First-principles data

| crystal | space group | case | functional | remark | result |
|---|---|---|---|---|---|
| CaGa2As2O7 | R32 | electrons | r²SCAN with spin–orbit coupling | - | Seebeck coefficient at 300 K (doping 1e+18 per cm³) -657 μV/K; Seebeck coefficient at 300 K (doping 1e+19 per cm³) -459 μV/K; Seebeck coefficient at 300 K (doping 1e+20 per cm³) -261 μV/K; Seebeck coefficient at 300 K (doping 1e+21 per cm³) -75 μV/K |
| V$_2$O$_5$ (vanadium pentoxide) | Cmcm | n-type conduction | r²SCAN with spin–orbit coupling | - | Seebeck coefficient at 300 K (doping 1e+18 per cm³) -690 μV/K; Seebeck coefficient at 300 K (doping 1e+19 per cm³) -492 μV/K; Seebeck coefficient at 300 K (doping 1e+20 per cm³) -296 μV/K; Seebeck coefficient at 300 K (doping 1e+21 per cm³) -113 μV/K |
| Bi$_2$Te$_2$S | P2$_1$/m | n-type conduction | r²SCAN with spin–orbit coupling | The undoped crystal's own electrons and holes change the coefficient by 10 μV/K or more up to 10¹⁹ per cm³ at 300 K, up to 10²⁰ at 600 K and up to 10²⁰ at 900 K, and the second set's often at heavier doping and lower temperature too. Those values hang on the gap, and on giving electrons and holes the same relaxation time. r2SCAN usually makes a gap too narrow. HSE06 gives these bands a gap of 0.18 eV | Seebeck coefficient at 300 K (doping 1e+18 per cm³) -182 μV/K; Seebeck coefficient at 300 K (doping 1e+19 per cm³) -181 μV/K; Seebeck coefficient at 300 K (doping 1e+20 per cm³) -108 μV/K; Seebeck coefficient at 300 K (doping 1e+21 per cm³) -22 μV/K |
| Rb$_2$Se$_2$ | P$\bar{6}$2m | n-type conduction | r²SCAN with spin–orbit coupling | The undoped crystal's own electrons and holes change the coefficient by 10 μV/K or more up to 10¹⁸ per cm³ at 900 K, and the second set's often at heavier doping and lower temperature too. Those values hang on the gap, and on giving electrons and holes the same relaxation time. r2SCAN usually makes a gap too narrow. HSE06 gives these bands a gap of 1.74 eV | Seebeck coefficient at 300 K (doping 1e+18 per cm³) -482 μV/K; Seebeck coefficient at 300 K (doping 1e+19 per cm³) -288 μV/K; Seebeck coefficient at 300 K (doping 1e+20 per cm³) -127 μV/K; Seebeck coefficient at 300 K (doping 1e+21 per cm³) -62 μV/K |
| VFeRuAl | F-43m | holes | r²SCAN with spin–orbit coupling | The undoped crystal's own electrons and holes change the coefficient by 10 μV/K or more up to 10²⁰ per cm³ at 300 K, up to 10²¹ at 600 K and up to 10²¹ at 900 K, and the second set's often at heavier doping and lower temperature too. Those values, of which some even have their sign reversed, hang on the overlap, and on giving electrons and holes the same relaxation time. HSE06 gives these bands a gap of 0.71 eV | Seebeck coefficient at 300 K (doping 1e+18 per cm³) -3 μV/K; Seebeck coefficient at 300 K (doping 1e+19 per cm³) -2 μV/K; Seebeck coefficient at 300 K (doping 1e+20 per cm³) 7 μV/K; Seebeck coefficient at 300 K (doping 1e+21 per cm³) 41 μV/K |
| ZnSb$_2$F$_8$ | C2/m | holes in the valence band | HSE06 with spin–orbit coupling | - | Seebeck coefficient at 300 K (doping 1e+18 per cm³) 716 μV/K; Seebeck coefficient at 300 K (doping 1e+19 per cm³) 518 μV/K; Seebeck coefficient at 300 K (doping 1e+20 per cm³) 322 μV/K; Seebeck coefficient at 300 K (doping 1e+21 per cm³) 136 μV/K |
| LiDyO$_2$ | Pnma | n-type conduction | r²SCAN with spin–orbit coupling | - | Seebeck coefficient at 300 K (doping 1e+18 per cm³) -544 μV/K; Seebeck coefficient at 300 K (doping 1e+19 per cm³) -349 μV/K; Seebeck coefficient at 300 K (doping 1e+20 per cm³) -176 μV/K; Seebeck coefficient at 300 K (doping 1e+21 per cm³) -56 μV/K |
| CaGa$_2$O$_4$ (calcium gallate) | Pna2$_1$ | holes in the valence band | HSE06 with spin–orbit coupling | The holes are so heavy that they may hop rather than move in bands, which the calculation assumes | Seebeck coefficient at 300 K (doping 1e+18 per cm³) 746 μV/K; Seebeck coefficient at 300 K (doping 1e+19 per cm³) 547 μV/K; Seebeck coefficient at 300 K (doping 1e+20 per cm³) 349 μV/K; Seebeck coefficient at 300 K (doping 1e+21 per cm³) 154 μV/K |
| PbBi6O4(PO4)4 | P-1 | holes | r²SCAN with spin–orbit coupling | - | Seebeck coefficient at 300 K (doping 1e+18 per cm³) 666 μV/K; Seebeck coefficient at 300 K (doping 1e+19 per cm³) 468 μV/K; Seebeck coefficient at 300 K (doping 1e+20 per cm³) 273 μV/K; Seebeck coefficient at 300 K (doping 1e+21 per cm³) 99 μV/K |
| normal spinel magnesium orthotitanate | Fd$\bar{3}$m | holes in the valence band | r²SCAN with spin–orbit coupling | - | Seebeck coefficient at 300 K (doping 1e+18 per cm³) 814 μV/K; Seebeck coefficient at 300 K (doping 1e+19 per cm³) 616 μV/K; Seebeck coefficient at 300 K (doping 1e+20 per cm³) 418 μV/K; Seebeck coefficient at 300 K (doping 1e+21 per cm³) 224 μV/K |
| Na$_3$PaF$_8$ (sodium octafluoroprotactinate(V)) | I4/mmm | holes in the valence band | HSE06 with spin–orbit coupling | - | Seebeck coefficient at 300 K (doping 1e+18 per cm³) 732 μV/K; Seebeck coefficient at 300 K (doping 1e+19 per cm³) 534 μV/K; Seebeck coefficient at 300 K (doping 1e+20 per cm³) 340 μV/K; Seebeck coefficient at 300 K (doping 1e+21 per cm³) 170 μV/K |
| BaLaAgTe$_2$S | Cmcm | n-type conduction | HSE06 with spin–orbit coupling | - | Seebeck coefficient at 300 K (doping 1e+18 per cm³) -412 μV/K; Seebeck coefficient at 300 K (doping 1e+19 per cm³) -220 μV/K; Seebeck coefficient at 300 K (doping 1e+20 per cm³) -73 μV/K |
| LiMgVO$_4$ | Cmcm | holes in the valence band | r²SCAN with spin–orbit coupling | - | Seebeck coefficient at 300 K (doping 1e+18 per cm³) 605 μV/K; Seebeck coefficient at 300 K (doping 1e+19 per cm³) 408 μV/K; Seebeck coefficient at 300 K (doping 1e+20 per cm³) 221 μV/K; Seebeck coefficient at 300 K (doping 1e+21 per cm³) 97 μV/K |
| Al$_2$SiTe | I$\bar{4}$2d | holes in the valence band | r²SCAN with spin–orbit coupling | The undoped crystal's own electrons and holes change the coefficient by 10 μV/K or more up to 10¹⁸ per cm³ at 900 K, and the second set's often at heavier doping and lower temperature too. Those values hang on the gap, and on giving electrons and holes the same relaxation time. r2SCAN usually makes a gap too narrow. HSE06 gives these bands a gap of 1.45 eV | Seebeck coefficient at 300 K (doping 1e+18 per cm³) 444 μV/K; Seebeck coefficient at 300 K (doping 1e+19 per cm³) 266 μV/K; Seebeck coefficient at 300 K (doping 1e+20 per cm³) 136 μV/K; Seebeck coefficient at 300 K (doping 1e+21 per cm³) 50 μV/K |
| Al$_2$SnO$_5$ | Cmcm | n-type conduction | HSE06 with spin–orbit coupling | - | Seebeck coefficient at 300 K (doping 1e+18 per cm³) -376 μV/K; Seebeck coefficient at 300 K (doping 1e+19 per cm³) -188 μV/K; Seebeck coefficient at 300 K (doping 1e+20 per cm³) -57 μV/K |
| AgHg$_2$AlTe$_4$ | I$\bar{4}$2m | n-type conduction | HSE06 with spin–orbit coupling | - | Seebeck coefficient at 300 K (doping 1e+18 per cm³) -171 μV/K; Seebeck coefficient at 300 K (doping 1e+19 per cm³) -54 μV/K |